lonsdaleite (C), +1% biaxial strain in the (0001) plane
functional: rSCAN
electron band mass: 0.37 m₀
experiment: unstrained C (diamond, Fd-3m): electron mass = 0.386 m_e (single crystal, conductivity, time-resolved cyclotron resonance)

tetragonal Pb2ZrTiO6 [P4/mbm, #127]
functional: PBEsol
remark: doubtful
electron band mass: 0.69 m₀

tetragonal Li2SnWO6 [P4/m, #83], at 10 GPa
functional: PBEsol
electron band mass: 0.46 m₀

monoclinic Li4AgF5 [C2/m, #12], +0.75% biaxial strain in the (001) plane
functional: PBEsol
electron band mass: 1.04 m₀

rhombohedral Cu3TeS3Cl [R3m, #160], +1% biaxial strain in the (0001) plane
functional: PBEsol
remark: doubtful
electron band mass: 0.35 m₀

tetragonal HfGeO4 [P-421m, #113]
functional: PBE+U
electron band mass: 0.39 m₀

orthorhombic Ge2SSe [Pmn21, #31], +2.4% biaxial strain in the (010) plane, other dimensions held
functional: LDA
electron band mass: 0.24 m₀

rhombohedral In3AlO6 [R3, #146], +1.5% shear strain between [11-20] and [0001]
functional: PBE
electron band mass: 0.19 m₀

tetragonal LuYAl2O6 [P4/mmm, #123], at 1.5 GPa
functional: LAK
electron band mass: 0.48 m₀

tetragonal ScInN2 [P4/mmm, #123]
functional: PBEsol
electron band mass: 0.12 m₀

W2SSe3, sheet
functional: GFN1-xTB (tight binding)
electron band mass: 0.46 m₀

orthorhombic SnSiO4 [C2221, #20]
functional: PBE
electron band mass: 0.58 m₀

rhombohedral In2Al3As5 [R3m, #160], +1% biaxial strain in the (0001) plane
functional: LDA
electron band mass: 0.05 m₀

monoclinic Cd3ZnTe4 [Cm, #8], -1.5% biaxial strain in the (001) plane
functional: PBEsol
electron band mass: 0.07 m₀

cubic SnC [F-43m, #216], on the lattice of TiC
functional: PBEsol
electron band mass: 0.32 m₀

monoclinic Ag2Nb4O11 [C2/m, #12]
functional: r2SCAN+rVV10
remark: doubtful
electron band mass: 1.36 m₀